{"compound": "Re diffusion along the coincidence interface of Rh(111) with Ti-terminated TiN(111)", "system": "matched at 16:13 surface cells, rotated by 13.9°, TiN strained by -0.4% and -0.4%", "method": "r2SCAN", "remark": "this method missed its lab check; an idealized interface", "energy of the substitutional Re above the most stable state of Re there [eV]": 0.00}